Computed values

Calculations on the Cd interstitial in In<sub>5</sub>Sb<sub>3</sub>SnTe (P1) with the study of a defect (r2SCAN+rVV10, against HSE06's band edges) yield a defect's formation energy in mid-gap, under the growth that favours it of 1.26 eV and an interstitial's formation energy in mid-gap, from its element of 1.10 eV.
Calculations on Ga<sub>2</sub>S<sub>2</sub>Te (Cc) with DFT-r2SCAN yield a density of 4.39 g/cm³, an energy above competing phases of 76 meV/atom and a cohesive energy of 3.38 eV/atom.
Calculations on CdTi (P4/nmm) with DFT-PBEsol yield a density of 7.32 g/cm³, an energy above competing phases of -9 meV/atom and a states at Fermi level of 0.61 per eV per atom.
Calculations on the (0001) surface of InSiS3 (P-31m) with band alignment in G0W0 (on r2SCAN's bands) yield an ionisation energy by G0W0 at the most stable face of 7.23 eV and an electron affinity by G0W0 at the most stable face of 4.81 eV.
With DFT-r2SCAN, we obtain for L12 AlNi<sub>3</sub> a volume of 10.9 Å³ per atom.
With DFT-r2SCAN, we obtain for Rh<sub>2</sub>Sb (Pnma) an energy of the cheapest swap of two unlike atoms of 3.25 eV.
With a fit to the RPA's screening (on r2SCAN's bands), we obtain for Li<sub>6</sub>O<sub>4</sub>Zn (P4<sub>2</sub>/nmc) an inverse range of the screening of 1.35 Å⁻¹.
With DFT-HSE06, we obtain for alpha-GeO<sub>3</sub>Sr a formation energy of -2.39 eV per atom.